{"formula": "3C-carborundum", "sg": "F4̄3m", "case": "V_C–N_C complex, 3C structure, spin-1/2 center with net charge 0 and roughly Cs symmetry", "xc": "HSE06 hybrid DFT", "combined contribution of all carbon atoms to the net spin magnetisation [electrons]": 0.35, "combined contribution of all nitrogen atoms to the net spin magnetisation [electrons]": -0.01, "combined contribution of all silicon atoms to the net spin magnetisation [electrons]": 0.65}